- MoRu3Ni2 (Amm2), -2% uniaxial strain along [100]: DFT-PBEsol density of electronic states g(E) within roughly 0.2 eV on either side of the Fermi level 1.010 states/eV per atom, strain energy per atom 7.242 meV/atom, uniaxial normal stress (compression negative) -8.788 GPa
- ruthenium monosilicide (P4/nmm): GW (G0W0@PBEsol) density of electronic states g(E) within roughly 0.2 eV on either side of the Fermi level 0.404 states/eV per atom, mean carrier speed at the Fermi energy 4.524 10⁵ m/s
- W2NbS2Se2Te2 (P3m1): PBEsol+SOC density of electronic states g(E) within roughly 0.2 eV on either side of the Fermi level 0.479 states/eV per atom
- LaCe2In2 (Imm2), +1.6% uniaxial strain along [100]: DFT-r2SCAN density of electronic states g(E) within roughly 0.2 eV on either side of the Fermi level 1.133 states/eV per atom, spin polarization near EF 51.29 %, largest atomic spin magnetic moment 0.936 μ_B